First-principles data

Formula  Case  Method  Remark  Result
gaseous BiCl2  name: bismuth dichloride  binary-encounter-Bethe (BEB) theory on Hartree-Fock orbitals with an ωB97M-V threshold  not checked against measurements  σ_ion (total, electron impact, 10 eV) 0.235 Å²; σ_ion (total, electron impact, 12 eV) 0.564 Å²; σ_ion (total, electron impact, 15 eV) 2.21 Å²; σ_ion (total, electron impact, 20 eV) 5.00 Å²; σ_ion (total, electron impact, 30 eV) 8.35 Å²; σ_ion (total, electron impact, 50 eV) 10.7 Å²
InGaZnO4 (amorphous)  O atom (bonded to 2 Ga and 1 Zn; 3.03 Å from the defect) at an O vacancy holding one H (charge +1; as H on metal; the missing O was bonded to 1 Ga and 3 Zn; nearest metals Zn at 1.8 Å, Zn at 1.9 Å, Zn at 2.6 Å, Ga at 3.0 Å and In at 3.4 Å)  LAK on r2SCAN geometries  such values missed their lab check; a learned potential made the glass; the sign means little, as η is near 1  ¹⁷O QCC (C_Q) 4.18 MHz